Calculated properties

With PBEsol on r2SCAN+rVV10 geometries, we obtain for ferroelectric orthorhombic (Pca2_1) HfO2(001) sandwiched between short-circuited Co-terminated CoSi2(001) electrodes (8 cation planes thick, fluorite-type CoSi2 strained to fit the film, abrupt single-domain model, polarization counted from cubic fluorite, polarized from bottom to top, with one O moved from the film's outermost layer into the electrode at the top interface, one per 52 Å², neutral cell) (remark: the same calculation in r2SCAN+rVV10 missed its lab check; the electrode is strained by up to 5.6%) a net energy of relocating that O atom into the electrode of 3.20 eV.